{"compound": "tetragonal Fe8Ag", "space_group": "I4/mmm, No. 139", "system": "biaxial ε∥ = -3.6%, (001) plane", "method": "PBEsol", "lattice constant a [Å]": 8.259, "lattice constant c [Å]": 3.056, "density [g/cm³]": 8.836, "mean distance to the nearest neighbour [Å]": 2.406, "shortest distance from Fe to its first shell of neighbours [Å]": 2.324, "longest distance from Fe to its first shell of neighbours [Å]": 3.056}
{"compound": "rhombohedral COSe", "space_group": "R3m, No. 160", "system": "under an applied pressure of 2 GPa", "method": "HSE06+D3", "lattice constant a [Å]": 6.022, "lattice constant c [Å]": 5.814, "density [g/cm³]": 2.919, "mean distance to the nearest neighbour [Å]": 1.338, "shortest distance from C to its first shell of neighbours [Å]": 1.159, "longest distance from C to its first shell of neighbours [Å]": 1.159}
{"compound": "hexagonal BTe3O3F15", "space_group": "P63/m, No. 176", "system": "biaxial ε∥ = +3%, (0001) plane", "method": "PBEsol+D3(BJ)", "mean electron mass [m_e]": 2.01}
{"compound": "orthorhombic CF4", "space_group": "Cmc21, No. 36", "system": "under an applied pressure of 2 GPa", "method": "HSE06+D3", "remark": "doubtful", "hole mass (harmonic mean over directions) [m_e]": 6.723}